Calculated properties

Q: What does r²SCAN give for Au<sub>4</sub>Ga<sub>4</sub>Mg<sub>3</sub> (Immm)?
A: The EFG tensor eigenvalue V<sub>zz</sub> for Ga is -5.86 ×10²¹ V/m², the Ga-site field-gradient asymmetry parameter is 0.73, the size of the Ga NMR quadrupolar coupling C<sub>Q</sub> is 24.2 MHz and the frequency of the uppermost Ga NQR line is 13.1 MHz.

Q: What does r2SCAN+U give for Al<sub>2</sub>CrO<sub>5</sub> (Cmcm)?
A: The EFG tensor eigenvalue V<sub>zz</sub> for Al is -1.76 ×10²¹ V/m², the Al-site field-gradient asymmetry parameter is 0.39, the size of the Al NMR quadrupolar coupling C<sub>Q</sub> is 6.25 MHz, the frequency of the uppermost Al NQR line is 1.82 MHz, the EFG tensor eigenvalue V<sub>zz</sub> for Cr is -8.55 ×10²¹ V/m² and the Cr-site field-gradient asymmetry parameter is 0.99.